Calculations on Th3CmO8 (space group R-3m) with r2SCAN yield an electrons per atom (filled shells, Th 6d) of 1.3, a band centre from the Fermi level (filled shells, Th 6d) of -3.17 eV, an electrons per atom (filled shells, Th 5f) of 0.6, a band centre from the Fermi level (filled shells, Th 5f) of -1.85 eV, an electrons per atom (filled shells, Cm 6d) of 1.2 and a band centre from the Fermi level (filled shells, Cm 6d) of -3.09 eV.

Calculations on Ti₃La₄O₈S₄ (space group C2) with r2SCAN yield an electrons per atom (filled shells, O 2p) of 4.8, a band centre from the valence band top (filled shells, O 2p) of -3.37 eV, an electrons per atom (filled shells, S 3p) of 4.6 and a band centre from the valence band top (filled shells, S 3p) of -1.48 eV.

Calculations on Y4Rh3Ge (space group Pmm2) with r2SCAN yield an electrons per atom (filled shells, Ge 4p) of 3.1 and a band centre from the Fermi level (filled shells, Ge 4p) of -2.42 eV.

Calculations on RbBeP (space group Pnma) with r2SCAN+rVV10 yield an electrons per atom (filled shells, Rb 4p) of 6.0, a band centre from the valence band top (filled shells, Rb 4p) of -11.50 eV, an electrons per atom (filled shells, P 3p) of 4.1 and a band centre from the valence band top (filled shells, P 3p) of -1.74 eV.